Simulation summary

With DFT (PBEsol), we obtain for Al$_{3}$CrNi$_{2}$O$_{8}$ [R$\bar{3}$m, rhombohedral] a density of states within about 0.4 eV of the Fermi energy of 0.645 states/eV per atom, a spin polarization around the Fermi energy of -32.91 % and a largest local magnetic moment (spin contribution) of 2.725 μ_B. Calculations on O$_{4}$SiTi [Cmmm, orthorhombic] with DFT (r2SCAN) (remark: doubtful: two programs disagree under PBEsol) yield an ε(0) of 61. Experimentally, Ti0.5Si0.5O2 (alloy) has a static permittivity of 23 (sol-gel film calcined at 600 C, 0.5 kHz to 13 MHz, approximate). Calculations on Au$_{2}$K$_{2}$SnTe$_{4}$ [C222, orthorhombic] with DFT (r2SCAN) yield an optical reflectivity at a wavelength of 589 nm of 32.95 %, a real part of the complex refractive index at 589 nm of 3.457, an extinction coefficient k at 589 nm of 0.870, a real part of the complex refractive index at 193 nm of 1.704 and an extinction coefficient k at 193 nm of 1.881. Calculations on Ni2In3 [P-3m1] (-0.75% uniaxial strain along [11-20]) with WC yield a calculated band gap of 0.0 eV.